Calculated properties

monoclinic Cs3Dy2NdTe6 (C2/m) | r²SCAN+rVV10 (remark: 4f levels left out) | hull distance: 3 meV/atom | ρ: 5.73 g/cm3 | formation enthalpy with spin-orbit coupling: -1.654 eV per atom